Calculations on gaseous SiBr(OMe)3⁺ (doublet, cation of: bromotrimethoxysilane) with ωB97X-D3(BJ) yield a Hirshfeld charge of the silicon atom of 0.59 e, a Hirshfeld charge of the bromine atom of 0.24 e, a least positive Hirshfeld partial charge on a methoxide ligand of 0.00 e, a most positive Hirshfeld partial charge on a single methoxide ligand of 0.17 e, a Hirshfeld ρ$_s$(Si) of 0.01 and a Hirshfeld ρ$_s$(Br) of 0.56.

With ωB97X-D3(BJ), we obtain for gaseous Si(tBu)F2 (name: (tert-butyl)difluorosilicon) a Hirshfeld charge of the silicon atom of 0.40 e, a Hirshfeld charge q(tBu) of 0.00 e, a Hirshfeld partial charge on each fluorine atom of -0.20 e, a Hirshfeld ρ$_s$(Si) of 0.72, a Hirshfeld spin population on the tert-butyl ligand of 0.16 and a Hirshfeld spin density on each fluorine atom of 0.06.